{"compound": "Ta₀.₆Si₀.₄O₂.₃ glass", "method": "DFT (r2SCAN)", "remark": "a learned potential made the glass", "εs": 10.538}
{"compound": "amorphous Si41B34Na25 oxide", "method": "r²SCAN+rVV10", "remark": "a learned potential made the glass", "⟨Z*⟩ of B [e]": 2.12, "⟨Z*⟩ of Na [e]": 1.09, "⟨Z*⟩ of O [e]": -1.56, "⟨Z*⟩ of Si [e]": 3.13}